Calculations on the reaction Hf(NMe2)4 → C8H23HfN4* + H* (by C-H scission; Hf(NMe2)4 = tetrakis(dimethylamido)hafnium) at a full inhibitor layer of 1,3-diisopropylimidazol-2-ylidene (bound by IiPr → C9H15N2* + ½ H2; 1.3 per nm²) on bare tungsten(110) (1.48 nm² cell) with r²SCAN+rVV10 yield a Bader atomic charge of the W atom taking part in the reaction, at the transition state of 0.21 e, a Bader atomic charge of the C atom taking part in the reaction, at the transition state of 0.17 e and a Bader atomic charge of the H atom taking part in the reaction, at the transition state of -0.19 e.